Simulation summary

- monoclinic Y6GeTe2S3 (C2/m, no. 12): DFT-r2SCAN E_f -1.8 eV/atom
- orthorhombic SrPd (Cmcm, no. 63): DFT-r2SCAN E_f -0.6 eV/atom